DFT results

Y4Hf3O12 in P-1, No. 2, point defect N_{O}, 2i, frac. coords. 0.48 0.12 0.41, growth conditions minimizing the defect's E_form
functional: r²SCAN with HSE06 band edges
formation energy with Fermi level at valence band top (charge 0): 2.17 eV

La2GaN3 in C2/c, No. 15, point defect O_{N}, 8f site at (0.17, 0.32, 0.37), in equilibrium with the host's decomposition products
functional: r²SCAN with HSE06 band edges
formation energy with Fermi level at valence band top (charge +1): -1.07 eV

brookite (titanium dioxide), point defect Ta_{Ti}, at the defect's most favorable μ limit
functional: r²SCAN with HSE06 band edges
remark: further charges may be stable
formation energy with Fermi level at valence band top (charge +1): -3.36 eV

Ba(NO3)Cl in Pnma, No. 62, point defect Cl_{O}, 8d site (0.07, 0.55, 0.35), in equilibrium with the host's decomposition products
functional: r²SCAN with HSE06 band edges
remark: further charges may be stable
formation energy with Fermi level at valence band top (charge +1): 1.12 eV

zircon scandium vanadate, point defect N_{O}, at the defect's most favorable μ limit
functional: r²SCAN with HSE06 band edges
remark: further charges may be stable
formation energy with Fermi level at valence band top (charge +3): -1.60 eV
formation energy with Fermi level at valence band top (charge +2): 0.32 eV

silicon oxide phosphate (Si5O(PO4)6) in R-3, No. 148, point defect Mn_{Si}, 6c site (0, 0, 0.43), most favorable growth conditions for this defect
functional: r²SCAN with HSE06 band edges
remark: further charges may be stable
formation energy with Fermi level at valence band top (charge +1): 0.90 eV

h-BN in P63/mmc, Ba on B's site, in the growth that favours it most
functional: r²SCAN+rVV10 with HSE06 band edges
formation energy with Fermi level at valence band top (charge +1): 4.90 eV
formation energy with Fermi level at valence band top (charge 0): 6.42 eV
formation energy with Fermi level at valence band top (charge -1): 8.81 eV

Ba3Sc4O9 in R-3m, interstitial O, in the growth that favours it most
functional: r²SCAN with HSE06 band edges
remark: further charges may be stable
formation energy with Fermi level at valence band top (charge +2): 1.17 eV